| Formula | System | Functional | Remark | ¹⁷O QCC (C_Q) [MHz] | Quadrupolar asymmetry |
|---|---|---|---|---|---|
| In-Ga-O in the amorphous phase (In:Ga at. ratio 2:1) | O atom (bonded to 5 In; 2.97 Å from the defect) at interstitial H (charge +1; as a hydroxyl; nearest metals Ga at 2.6 Å, In at 2.7 Å, In at 2.8 Å, In at 2.8 Å and Ga at 3.1 Å) | r2SCAN | such values missed their lab check; a learned potential made the glass | 2.61 | 0.21 |